First-principles data

methylated amorphous SiO<sub>2</sub> with 2.8 Si-CH<sub>3</sub>/nm² and 1.4 OH/nm² (model of SiOCH), reaction O-H* + Ir(acac)3 → O-Ir(acac)2* + Hacac (Ir(acac)3 = tris(acetylacetonato)iridium) at a full inhibitor layer of (dimethylamino)trimethylsilane (bound by SiMe3(NMe2) + H* → SiC3H9* + C2H7N; 0.7 per nm²), supercell area 1.45 nm², p<sub>gas</sub> = 10 Pa; transition-state theory on r²SCAN+rVV10 (remark: not checked against measurements; one patch of a glass that a learned potential made; the slab may have a lower form; with estimated vibrations); log10 of the prefactor of desorption of the gaseous product in s⁻¹ (250 °C) 19.3; log10 of the rate constant of desorption of the gaseous product in s⁻¹ (250 °C) 3.8; log10 of the reaction probability per collision (250 °C) -24.9
clean Mo(110), reaction [C5H13O2Si]* + Mo(CO)6 → [C5H13O2Si]Mo(CO)5* + CO at a full inhibitor layer of trimethoxy(propyl)silane (bound by Si(nPr)(OMe)3 → SiC5H13O2* + CH2O* + ½ H2; 2.0 per nm²), supercell area 1.54 nm², p<sub>gas</sub> = 10 Pa; transition-state theory on r²SCAN+rVV10 (remark: not checked against measurements; with estimated vibrations); log10 of the prefactor of desorption of the gaseous product in s⁻¹ (250 °C) 19.0; log10 of the rate constant of desorption of the gaseous product in s⁻¹ (250 °C) -1.7
bare TiN(100) slab, reaction [C2H3O2]* + Ru(C6H6)(chd) → [C2H3O2]Ru(C6H6)* + chd (Ru(C6H6)(chd) = (benzene)(1,3-cyclohexadiene)ruthenium) at a full inhibitor layer of acetic acid (bound by AcOH → C2H3O2* + ½ H2; 5.6 per nm²), supercell area 1.78 nm², p<sub>gas</sub> = 10 Pa; transition-state theory on r²SCAN+rVV10 (remark: not checked against measurements; a spectator ligand has slipped on or left its metal; with estimated vibrations); log10 of the prefactor of desorption of the gaseous product in s⁻¹ (250 °C) 17.6; log10 of the rate constant of desorption of the gaseous product in s⁻¹ (250 °C) 12.7
hydroxylated monoclinic ZrO<sub>2</sub>(-111) facet bearing 4.5 bridging OH groups per square nanometer, reaction [C4H10O3P]H* + Ru(EtCp)2 → [C4H10O3P]Ru(EtCp)* + EtCpH (Ru(EtCp)2 = bis(ethylcyclopentadienyl)ruthenium) at a full inhibitor layer of butylphosphonic acid (bound by BuPO3H2 + OH* → PC4H10O3* + H2O; 4.5 per nm²), supercell area 1.33 nm², p<sub>gas</sub> = 10 Pa; transition-state theory on r²SCAN+rVV10 (remark: not checked against measurements; the reference layer relaxed to a lower form; with estimated vibrations); log10 of the prefactor of desorption of the gaseous product in s⁻¹ (250 °C) 19.1
amorphous Si<sub>3</sub>N<sub>4</sub>, surface groups: 4.3 NH<sub>2</sub>/nm² + 4.3 NH/nm², reaction [C4H10O3Si]H* + Ru(EtCp)2 → [C4H10O3Si]Ru(EtCp)* + EtCpH (Ru(EtCp)2 = bis(ethylcyclopentadienyl)ruthenium) at a full inhibitor layer of butyltrihydroxysilane (bound by Si(nBu)(OH)3 + NH2* → SiC4H11O3* + NH3; 3.4 per nm²), supercell area 1.16 nm², p<sub>gas</sub> = 10 Pa; transition-state theory on r²SCAN+rVV10 (remark: not checked against measurements; its edge-sharing tetrahedra may be unusually reactive; one patch of a glass that a learned potential made; the slab has a lower form; with estimated vibrations); log10 of the prefactor of desorption of the gaseous product in s⁻¹ (250 °C) 18.6